DFT results

[r2SCAN+rVV10] polar o-Hf0.5Zr0.5O2 with 6.25% of the cations replaced by Y and 1.56% of the O sites left vacant as compensation, (111) film with ε_xx = ε_yy = +3% in the film plane, one quasirandom Hf15Zr15Y2O63 supercell, monodomain, index 1 for the long axis, index 3 for the polarization direction relative to fluorite (remark: not checked against measurements): elastic tensor component C11 = 238 GPa, elastic tensor component C22 = 347 GPa, elastic tensor component C33 = 355 GPa, elastic tensor component C23 = 96 GPa, elastic tensor component C13 = 55 GPa, elastic tensor component C12 = 71 GPa
[LDA] wurtzite Al0.67Sc0.33N with 4.17% of the anions replaced by As, stress-free, Al32Sc16N46As2 SQS supercell, one configuration, monodomain (remark: not checked against measurements): elastic tensor component C11 = 294 GPa, elastic tensor component C12 = 152 GPa, elastic tensor component C13 = 124 GPa, elastic tensor component C33 = 226 GPa, elastic tensor component C44 = 89 GPa
[r2SCAN] wurtzite ZnO with 4.17% of the anions replaced by S, Zn48O46S2 supercell, zero stress, monodomain (remark: not checked against measurements): elastic tensor component C11 = 204 GPa, elastic tensor component C12 = 123 GPa, elastic tensor component C13 = 108 GPa, elastic tensor component C33 = 218 GPa, elastic tensor component C44 = 38 GPa
[r2SCAN] ZrO2:(Ca,Nb) in the polar Pca2₁ phase, on 3.12% and 6.25% of cation sites respectively, 0 GPa, Zr29Nb2CaO64 quasirandom supercell, single configuration, single domain, 1-axis on the long axis, 3-axis on the polarization vector as defined from cubic fluorite (remark: not checked against measurements): elastic tensor component C11 = 333 GPa, elastic tensor component C22 = 374 GPa, elastic tensor component C33 = 368 GPa, elastic tensor component C23 = 121 GPa, elastic tensor component C13 = 96 GPa, elastic tensor component C12 = 126 GPa
[r2SCAN+rVV10] gallium-doped wurtzite Al0.75Sc0.25N (16.7% of cation sites), (0001) film, -2% biaxial strain, one Al28Sc12Ga8N48 SQS, single-domain (remark: not checked against measurements): elastic tensor component C11 = 347 GPa, elastic tensor component C12 = 166 GPa, elastic tensor component C13 = 132 GPa, elastic tensor component C33 = 311 GPa, elastic tensor component C44 = 87 GPa
[r2SCAN+rVV10] boron-doped wurtzite GaN (4.17% of cation sites), (0001) film, -1% biaxial strain, one Ga46B2N48 SQS, single-domain (remark: not checked against measurements): elastic tensor component C11 = 392 GPa, elastic tensor component C12 = 154 GPa, elastic tensor component C13 = 105 GPa, elastic tensor component C33 = 435 GPa, elastic tensor component C44 = 99 GPa
[LDA] polar o-Hf0.75Zr0.25O2 with 12.5% of the cations replaced by Al and 3.12% of the O sites left vacant as compensation, 0 GPa, Hf21Zr7Al4O62 quasirandom supercell, single configuration, single domain, 1-axis on the long axis, 3-axis on the polarization vector as defined from cubic fluorite (remark: not checked against measurements): elastic tensor component C11 = 295 GPa, elastic tensor component C22 = 366 GPa, elastic tensor component C33 = 356 GPa, elastic tensor component C23 = 122 GPa, elastic tensor component C13 = 88 GPa, elastic tensor component C12 = 119 GPa
[r2SCAN+rVV10] boron-doped wurtzite Al0.67Sc0.33N (8.33% of cation sites), (0001) film, 0% biaxial strain, one Al28Sc16B4N48 SQS, single-domain (remark: not checked against measurements): elastic tensor component C11 = 303 GPa, elastic tensor component C12 = 153 GPa, elastic tensor component C13 = 125 GPa, elastic tensor component C33 = 196 GPa, elastic tensor component C44 = 98 GPa
[PBEsol] lutetium-doped wurtzite AlN (8.33% of cation sites), (0001) film, +3% biaxial strain, one Al44Lu4N48 SQS, single-domain (remark: not checked against measurements): elastic tensor component C11 = 301 GPa, elastic tensor component C12 = 104 GPa, elastic tensor component C13 = 111 GPa, elastic tensor component C33 = 226 GPa, elastic tensor component C44 = 116 GPa
[r2SCAN+rVV10] yttrium-doped wurtzite Al0.83Sc0.17N (12.5% of cation sites), stress-free, Al34Sc8Y6N48 SQS supercell, one configuration, monodomain (remark: not checked against measurements): elastic tensor component C11 = 291 GPa, elastic tensor component C12 = 148 GPa, elastic tensor component C13 = 127 GPa, elastic tensor component C33 = 230 GPa, elastic tensor component C44 = 96 GPa
[PBEsol] polar o-ZrO2 with 12.5% of the cations replaced by La and 3.12% of the O sites left vacant as compensation, 0 GPa, Zr28La4O62 quasirandom supercell, single configuration, single domain, 1-axis on the long axis, 3-axis on the polarization vector as defined from cubic fluorite (remark: not checked against measurements; the polar phase is strongly distorted): elastic tensor component C11 = 289 GPa, elastic tensor component C22 = 363 GPa, elastic tensor component C33 = 351 GPa, elastic tensor component C23 = 132 GPa, elastic tensor component C13 = 98 GPa, elastic tensor component C12 = 119 GPa
[r2SCAN] wurtzite-type Al0.67Sc0.33N with calcium substituted on 8.33% and hafnium on 8.33% of the cation sites, stress-free, Al24Sc16Hf4Ca4N48 SQS supercell, one configuration, monodomain (remark: not checked against measurements): elastic tensor component C11 = 265 GPa, elastic tensor component C12 = 148 GPa, elastic tensor component C13 = 129 GPa, elastic tensor component C33 = 155 GPa, elastic tensor component C44 = 98 GPa